DFT results

When a neutral As$_{Al}$ center (site 2 of 2) in Ga$_{3}$Al$_{4}$As$_{7}$ (#146) (28 atoms/cell) is calculated with CAM-B3LYP, the calculated largest eigenvalue gap in the neighborhood of the Fermi level is 3.123 eV and the calculated gap between the highest occupied and lowest unoccupied levels is 3.123 eV. We ran OFR2 on Ti substituting for In (site 1 of 2) in InSb-IV (Cmcm) (1 in 12) (remark: doubtful: it includes the strain energy of another functional's geometry) and found that its substitutional energy is 0.35 eV.